First-principles data

Within PBEsol, Ta2CdC (space group R-3m) is found to have a volume of 15.2 Å³ per atom.